Simulation summary

| formula | symmetry | system | theory | result |
|---|---|---|---|---|
| zinc oxide (ZnO) | - | Ga–vacancy defect pair (Ga<sub>Zn</sub>–Vac<sub>Zn</sub>), charge 0, spin 1/2, about C1 symmetry, nucleus: Zn with 4 O at 1.94 to 2.00 Å, 2.0 Å from the atom with the most spin | HSE06 | ⁶⁷Zn quadrupolar coupling constant C<sub>Q</sub> 16.4 MHz; nuclear quadrupole coupling asymmetry η 0.42; Voronoi spin population of the atom 0.005 electrons; integrated s spin density inside the atomic PAW sphere -0.005 electrons; integrated p spin density inside the atomic PAW sphere -0.006 electrons; integrated d spin density inside the atomic PAW sphere 0.016 electrons |
| InGaZnO4 | P2/m | N on O's site next to Sn on Ga's site, Ga and Zn ordered in rows, charge +1, spin 1/2, on the O site with 2 Ga and 2 Zn at a mean 2.03 Å, about C1 symmetry, nucleus: Zn with 3 O at 1.95 to 1.99 Å and 1 N at 1.98 Å, 1.98 Å from the atom with the most spin | r2SCAN on HSE06 geometries | ⁶⁷Zn quadrupolar coupling constant C<sub>Q</sub> 8.86 MHz; Voronoi spin population of the atom 0.008 electrons |